First-principles data

At the DFT (LDA) level, Al2CuIr (Cmme) shows a mean density of states in a window of roughly ±0.2 eV centred on E_F of 0.084 states/eV per atom.
At the DFT-r2SCAN level, a RhYMg(10-10) slab (P-62m) (12.5 Å slab) shows a mean density of states in a window of roughly ±0.2 eV centred on E_F of 0.424 states/eV per atom.
According to optB88-vdW, a (101) film of Pt2Hf (film thickness ca. 13 Å, Miller indices {301} in the underlying tetragonal lattice, Ni substitution at the outermost Pt positions) has a mean density of states in a window of roughly ±0.2 eV centred on E_F of 0.505 states/eV per atom.
At the HSE12s level, a sheet of SnWS2Te2 (Cm) (number of layers: 3) shows a mean density of states in a window of roughly ±0.2 eV centred on E_F of 0.298 states/eV per atom.
According to DFT-PBEsol, CrTi2Zr2N5 (I4mm) (remark: not the ground state) has a mean density of states in a window of roughly ±0.2 eV centred on E_F of 0.366 states/eV per atom, a spin polarization near the Fermi level of -6.84 % and a maximum site-projected spin moment of 2.177 μ_B.
According to DFT-PBEsol, a PtCo2Fe3(10-10) slab (P-3m1) (7.0 Å slab) has a mean density of states in a window of roughly ±0.2 eV centred on E_F of 0.820 states/eV per atom and a spin polarization near the Fermi level of -61.36 %.
At the MGGAC level, an Al4RhIr2Ca(10-10) slab (R-3m) (6.1 Å slab) shows a mean density of states in a window of roughly ±0.2 eV centred on E_F of 0.346 states/eV per atom.
At the optB86b-vdW level, a Ru2SrSiP(100) slab (I4mm) (8.2 Å slab) shows a mean density of states in a window of roughly ±0.2 eV centred on E_F of 0.612 states/eV per atom.